- TeSe [P4/mmm], (110) surface, 14.3 Å film: DFT (PBEsol) vacuum work function 4.69 eV
- beta-Hg (110), 13.4 Å thick layer: DFT-LDA vacuum work function 3.46 eV; vs measured: Hg (solid, R-3m): work function 4.43 eV (polycrystal, 173 K)
- W2MoSi6 (110) [Fmmm, orthorhombic], 5.9 Å thick layer: DFT (PBEsol) vacuum work function 4.91 eV
- L12 Ni3In (111), 6.5 Å thick layer: RPBE vacuum work function 4.28 eV
- Li2Ga, (010) surface slab, with a thickness of about 9 Å: DFT (PBE) vacuum work function 3.54 eV
- GeS, As on the S site in a sheet, substituted fraction x = 1/16: DFT-LDA vacuum work function 4.67 eV
- MnFeP2Te6 [R3], sheet, 2 layers: DFT-LDA vacuum work function 4.83 eV
- Al4P2AsSb (11-20) [R3m, rhombohedral], 6.0 Å thick layer: DFT (PBEsol) vacuum work function 5.15 eV
- PdNiSi2 (010) [Pmc21, orthorhombic], 17.5 Å thick layer: DFT (PBEsol) vacuum work function 4.38 eV
- Cu3Sn (0001) [P63/mmc, hexagonal], 8.6 Å thick layer: DFT (PBEsol) vacuum work function 4.51 eV
- CoAuIn2Al2 (11-20) [R-3m, rhombohedral], 8.4 Å thick layer: DFT (r2SCAN) vacuum work function 4.34 eV
- Mg2Sc [P63/mmc], (10-10) surface, 8.3 Å film: DFT (PBEsol) vacuum work function 3.60 eV
- HfVN2 (11-20) [P-6m2, hexagonal], 4.4 Å thick layer: DFT (PBE) vacuum work function 3.53 eV
- hexagonal WC (11-20), 5.8 Å thick layer: DFT (PBE) vacuum work function 4.65 eV; vs measured: WC (P-6m2): work function 3.6 eV (298 K)
- FeMnSSe (11-20) [R3m, rhombohedral], 7.0 Å thick layer: WC (remark: doubtful) vacuum work function 4.61 eV
- FeB-type MnB (001), 6.2 Å thick layer: DFT (PBE) vacuum work function 4.74 eV